Calculated properties

crystal & symmetry & system & method & remark & result \\
\hline
Ga3AlP4 & No. 215 & Re at the Ga position (Re_Ga), ordered alloy & r2SCAN with HSE06 band edges & - & lowest stable defect charge state -1 e \\
the aqueous cleavage of the Si-N bond of SiF3-NHSiH3 (a cluster model of silicon nitride) by OH⁻ & - & 1 further explicit water, etchant at 1 mol/L, associative path & B3LYP-D4/C-PCM & this method missed its lab check; with so few waters the barrier may be far off; ωB97M-V's Si-N barriers are far below those from measured etch rates & ΔG at 25 °C from the lower to the upper of the two points defining the ωB97M-V barrier 72.3 kJ mol⁻¹ \\
the transition state of the gas-phase ligand exchange Ru(acac)2(CO)2 + Al(CH3)2Cl → Ru(acac)Cl(CO)2 + Al(acac)(CH3)2 & - & singlet path, step 2 of 2; acac: acetylacetonate & ωB97X-D3(BJ) & - & abs(ν_imag) 55 cm-1; sum of Hirshfeld charges on the atoms of the first reactant 0.24 e \\
the gas-phase protolysis Mo((CH3)3CN)2(N(CH3)2)2 + H2O2 → Mo((CH3)3CN)2(N(CH3)2)(OOH) + HN(CH3)2 & - & - & transition-state theory with Eckart tunneling on r2SCAN-D4//ωB97X-D3(BJ) & the same calculation in ωB97M-V missed its lab check on rates; overstated, as the saddle lies below the reactants & base-10 logarithm of the limiting high-pressure rate constant k∞ in cm³ molecule⁻¹ s⁻¹ at 100 °C -14.3; base-10 logarithm of the limiting high-pressure rate constant k∞ in cm³ molecule⁻¹ s⁻¹ at 200 °C -14.7; base-10 logarithm of the limiting high-pressure rate constant k∞ in cm³ molecule⁻¹ s⁻¹ at 300 °C -14.9; base-10 logarithm of the limiting high-pressure rate constant k∞ in cm³ molecule⁻¹ s⁻¹ at 400 °C -15.0 \\
MgO & No. 225 & struck Mg lattice atom, 74 eV transferred to an atom coordinated to 6 O, single event, 184 atoms per cell, 0 K, initial momentum along [-1 -0.88 -0.23], 42° off the direction to a bonded atom, Mg lying 2.9 Å downrange at a lateral offset of 0.6 Å & r2SCAN molecular dynamics & - & displacement of the primary knock-on atom from its lattice site at 33.76 fs 3.29 Å; displacement of the primary knock-on atom from its lattice site at 52.21 fs 3.37 Å; displacement of the primary knock-on atom from its lattice site at 76.34 fs 3.18 Å; displacement of the primary knock-on atom from its lattice site at 114.14 fs 2.75 Å; displacement of the primary knock-on atom from its lattice site at 173.23 fs 2.57 Å; displacement of the primary knock-on atom from its lattice site at 258.32 fs 2.88 Å \\
amorphous InGaZnO_x (In/Ga/Zn molar ratio 1/1/2) & - & Zn atom (bonded to 5 O; 3.37 Å from the defect) at an O vacancy (charge +2; the missing O was bonded to 2 In, 1 Ga and 1 Zn; nearest metals In at 2.3 Å, Zn at 2.5 Å, Ga at 2.8 Å, In at 2.8 Å and Ga at 3.0 Å) & r²SCAN & not checked against measurements; a learned potential made the glass; without the cell's charged background, about 0.2 eV higher per unit of positive charge; with the core hole its sign may differ & initial-state Zn 1s binding energy relative to the average for zinc in the defect-free film -0.20 eV; initial-state Zn 1s core-level binding energy shift relative to the same atom in the defect-free structure -0.08 eV \\
gaseous GeMe3(CF3) & - & name: trimethyl(trifluoromethyl)germane & binary-encounter-Bethe (BEB) theory on Hartree-Fock orbitals with an ωB97M-V threshold & not checked against measurements; its ionization threshold is unsure & total electron impact ionisation cross-section at 12 eV 0.124 Å²; total electron impact ionisation cross-section at 15 eV 0.955 Å² \\
amorphous InGaZnO_x (In/Ga/Zn molar ratio 1/2/1) & - & Zn atom (with a share of the trapped electrons; neighbours O at 1.97, 2.02 and 2.22 Å; nearest metal Ga at 2.44 Å; 2.02 Å from the defect) at an O vacancy with one H 2.4 Å away (charge -1; as H on metal; the missing O was bonded to 3 Ga; the metals nearest to the vacant site are Ga at 1.4 Å, Zn at 2.0 Å, Ga at 2.3 Å, Zn at 3.0 Å and Ga at 3.2 Å) & r²SCAN & such values missed their lab check; a learned potential made the glass; metals trap two of the electrons, and in HSE06 such forms are almost never as stable as charge +1; the sign means little, as η is near 1 & ⁶⁷Zn quadrupolar coupling constant C_Q -28.4 MHz; electric-field-gradient (EFG) asymmetry η 0.91 \\
baddeleyite (ZrO2) & - & complex of Ca at the Zr position and Cl at the O position (Ca_Zr–Cl_O), charge 0, spin 1/2, on the O site with 3 Zr at a mean 2.09 Å, about C1 symmetry, nucleus: Zr with 6 O at 2.06 to 2.19 Å and 1 Cl at 2.48 Å, 4.42 Å from the atom with the most spin & PBEsol on HSE06 geometries & this charge is never the stable one; the isotropic part lacks core polarization & axial hyperfine parameter b of ⁹¹Zr (defined by A∥ = a + 2b) -1.01 MHz \\
O_As near the interface of Al2O3 on In0.5Ga0.5As(001) with As termination & - & 9.4 Å into the In0.5Ga0.5As from interface 2, the lower As-terminated (001) face of In0.5Ga0.5As against Al2O3, at a site bonded to 2 Ga + 2 In & HSE & one site in one model & spin-only total magnetic moment of the supercell, charge state -1 0.00 μB; shortest interatomic distance from the O atom to a bonded neighbour, Ga, charge state -1 1.880 Å; intrinsic atomic orbital charge, O atom, q = -1 -0.80 e \\
first transition state in the aqueous cleavage of the Si-N bond of Si(OSi(OH)3)(OH)2-NHSiH3 (a cluster model of nitride with silica on it) by H2PO4⁻ & - & 3 further explicit waters, etchant at 1 mol/L, associative path; at this point: Si-O forms & ωB97M-V/SMD//B3LYP-D4 & - & Wiberg bond index of the Si–N bond to the leaving group 0.50; charge of the central Si in Knizia's intrinsic atomic orbital scheme 1.88 e; IAO charge q(N) of the leaving atom -0.94 e; Si-O Wiberg bond order (forming bond) 0.15 \\
pristine iridium (111) substrate & - & C atom (in C14H17Ru; bonded to H and 2 C, and to Ir of the surface; one of 2 alike) of reacted Ru(EtCp)2 (split into C14H17Ru (on Ir) and H (on Ir)), coverage 0.98 × 10¹⁴ cm⁻² & PBEsol ΔSCF on r2SCAN+rVV10 geometries & not checked against measurements; other products may be lower & core-level C 1s binding-energy shift (relative to C bonded to H, 2 C and Ru in gaseous Ru(EtCp)2, a mean over 8 such atoms, after adding the adsorbate-free surface's work function) -0.06 eV \\